the Σ27 (115)[1-10] symmetric tilt grain boundary in diamond-cubic C was studied in r2SCAN (remark: not checked against measurements; a lower structure may exist), where its work of separation equals 7.95 J/m².
the W/Si/W sandwich with bcc (110) leads and an Si coverage of 3.5 atoms/nm² (bottom layer named first, in-plane close-packed directions parallel) was studied in RPBE (remark: the same calculation in r2SCAN missed its lab check; an idealized interface; the parted faces rebuild), where its work of separation (at the weakest cut) equals 5.28 J/m².
a Σ = 13, (510)[001] symmetrical tilt boundary in f.c.c. Au was studied in r2SCAN (remark: not checked against measurements), where its work of separation equals 1.76 J/m².
two hcp ruthenium(101̄0) electrodes joined by 6.9 oxygen atoms per square nanometre (bottom layer named first, in-plane close-packed directions parallel) was studied in RPBE (remark: the same calculation in r2SCAN missed its lab check; an idealized interface; the parted faces rebuild), where its work of separation (at the weakest cut) equals 3.07 J/m².
Within PBEsol, the fcc Ir(001)/F (6.8 atoms/nm²)/fcc Ir(001) interface (bottom layer named first, in-plane close-packed directions parallel) (remark: the same calculation in r2SCAN missed its lab check; an idealized interface; the parted faces rebuild; a lower structure may exist) is found to have a work of separation (at the weakest cut) of 3.53 J/m².
the (02-21) twin boundary in corundum Al2O3 was studied in HSE06 (remark: not checked against measurements), where its work of separation equals 2.69 J/m².
Within PBEsol, the fcc Cu(111)/B (7.5 atoms/nm²)/fcc Cu(111) interface (bottom layer named first, in-plane close-packed rows parallel, upper lead aligned with lower lead) (remark: the same calculation in r2SCAN missed its lab check; an idealized interface; the parted faces rebuild) is found to have a work of separation (at the weakest cut) of 2.92 J/m².
the Si (diamond cubic) Σ17[001](410) STGB was studied in r2SCAN (remark: not checked against measurements), where its work of separation equals 2.43 J/m².
the Σ59 (3 3 10)[1-10] symmetric tilt grain boundary in bcc Mo was studied in r2SCAN (remark: not checked against measurements), where its work of separation equals 4.46 J/m².
Within RPBE, the Σ77 (645)[11-2] symmetric tilt grain boundary in CsCl-type IrAl (remark: not checked against measurements) is found to have a work of separation of 2.72 J/m².
the (2̄11) twin boundary of monoclinic HfO₂ was studied in PBEsol (remark: not checked against measurements), where its work of separation equals 1.48 J/m².
the Σ3 (110)/(114)[1-10] asymmetric tilt grain boundary in fluorite NiSi2 was studied in PBEsol (remark: not checked against measurements; the cut leaves faces that lie above the crystal's plain ones), where its work of separation equals 2.40 J/m².
the Σ17 [11̄0](334) symmetric tilt grain boundary in CsCl-type RuAl was studied in r2SCAN (remark: not checked against measurements), where its work of separation equals 4.07 J/m².
the Σ59 (553)[1-10] symmetric tilt grain boundary in fcc Al was studied in r2SCAN (remark: not checked against measurements), where its work of separation equals 1.49 J/m².
an asymmetric Σ3 (551̄)/(117) [11̄0] tilt boundary in diamond-cubic germanium was studied in r2SCAN (remark: not checked against measurements; may not be converged; may depend on the cell's size), where its work of separation equals 1.96 J/m².
Within r2SCAN, the Σ9(771)/(5̄5̄7)[11̄0] asymmetric tilt grain boundary of fcc rhodium (remark: not checked against measurements) is found to have a work of separation of 3.83 J/m².